- YMg8Ag4 (I4/mmm): DFT-r2SCAN resistivity times mean free path along worst axis 16.2 ×10⁻¹⁶ Ω m²
- Sc2Pd2Ge3 (Cmcm): DFT-r2SCAN resistivity times mean free path along worst axis 39.4 ×10⁻¹⁶ Ω m²
- Nd3TiSb5 (P63/mcm): r2SCAN+rVV10 resistivity times mean free path along worst axis 52.5 ×10⁻¹⁶ Ω m²
- Mn6FeSnN2 (P4/mmm): DFT-r2SCAN resistivity times mean free path along worst axis 23.3 ×10⁻¹⁶ Ω m², spin polarisation of current 34 %
- CaLaCuSi3 (Fmmm): DFT-r2SCAN resistivity times mean free path along worst axis 41.3 ×10⁻¹⁶ Ω m²
- Ca2AgGe2Si (Fmmm): DFT-r2SCAN resistivity times mean free path along worst axis 112 ×10⁻¹⁶ Ω m²
- MnRhO4 (P21/c): r2SCAN+U resistivity times mean free path along worst axis 162 ×10⁻¹⁶ Ω m², spin polarisation of current 100 %
- La4PtTeSe2 (P2/m): r2SCAN+rVV10 resistivity times mean free path along worst axis 47.9 ×10⁻¹⁶ Ω m²
- Sc2MgRh4In (R-3m): DFT-r2SCAN resistivity times mean free path along worst axis 16.8 ×10⁻¹⁶ Ω m²
- SrPdCuAs2 (P4/nmm): DFT-r2SCAN resistivity times mean free path along worst axis 46.6 ×10⁻¹⁶ Ω m²
- ScMgZn10 (Pmmm): DFT-r2SCAN resistivity times mean free path along worst axis 20.1 ×10⁻¹⁶ Ω m²
- MgAg2In (P63/mmc): DFT-r2SCAN resistivity times mean free path along worst axis 14.6 ×10⁻¹⁶ Ω m²
- Mg6AgSn (P-6m2): DFT-r2SCAN resistivity times mean free path along worst axis 17.7 ×10⁻¹⁶ Ω m²
- Mg4Ir2InGe (P-6m2): DFT-r2SCAN resistivity times mean free path along worst axis 20.0 ×10⁻¹⁶ Ω m²
- Mg6PdAu2 (P-3m1): DFT-r2SCAN resistivity times mean free path along worst axis 12.6 ×10⁻¹⁶ Ω m²
- Ca2IrB10 (Pbam): DFT-r2SCAN resistivity times mean free path along worst axis 41.8 ×10⁻¹⁶ Ω m²
- MnAuZn2 (I4/mmm): DFT-r2SCAN resistivity times mean free path along worst axis 11.5 ×10⁻¹⁶ Ω m², spin polarisation of current 65 %
- Pd8Ga2P (P4/mmm): DFT-r2SCAN resistivity times mean free path along worst axis 27.3 ×10⁻¹⁶ Ω m²
- FeNi3Ge (C2/c): DFT-r2SCAN resistivity times mean free path along worst axis 20.8 ×10⁻¹⁶ Ω m², spin polarisation of current 82 %
- ScTa2C3 (Immm): DFT-r2SCAN resistivity times mean free path along worst axis 16.4 ×10⁻¹⁶ Ω m²
- SrZn4Ga2 (Cmmm): DFT-r2SCAN resistivity times mean free path along worst axis 15.0 ×10⁻¹⁶ Ω m²
- ScZrFe2 (P4/mmm): DFT-r2SCAN resistivity times mean free path along worst axis 10.3 ×10⁻¹⁶ Ω m², spin polarisation of current 24 %
- ScHf2ZnN (P4/mmm): DFT-r2SCAN resistivity times mean free path along worst axis 15.5 ×10⁻¹⁶ Ω m²
- Ni5Ir (P-62m): DFT-r2SCAN resistivity times mean free path along worst axis 9.74 ×10⁻¹⁶ Ω m², spin polarisation of current 52 %